1. 3C-SiC (space group F-43m) doped with 1.8×10²¹ cm⁻³ Ge occupying 3.7% of the Si sites, periodic array of neutral dopants, at the undoped r2SCAN lattice: DFT-r2SCAN (remark: not checked against measurements) average linear lattice expansion if the cell were free to relax 0.185 %, dopant lattice expansion coefficient β = (Δa/a)/N 1.03 Å^3, calculated lattice-strain component of ΔE_g upon doping 0.004 eV